Simulation summary

Cr₄TaSc [#216], Hf incorporated on the Sc sublattice (Hf_Sc), 1 in 4 / mBEEF / mean density of states in a window of roughly ±0.4 eV centred on EF 0.627 states/eV per atom